Calculated properties

According to DFT-HSE06, Ag2AuTlTiTe4 (No. 111) has a calculated energy gap of 1.60 eV.
At the DFT-r2SCAN level, Co3NiCu8 (No. 164) shows a D(E) averaged from about 0.4 eV below to about 0.4 eV above E_F of 0.547 states/eV per atom, a near-E_F spin polarization of -43.84 % and a largest local spin magnetic moment μ_spin of 1.932 μ_B.
According to DFT-PBEsol, CaAu2GaGe (No. 107) has a volume of 20.0 Å3/atom.
At the DFT-PBEsol level, ZrAlB4 (Pmma) (2 + 2 superlattice) shows a volume of 9.3 Å3/atom.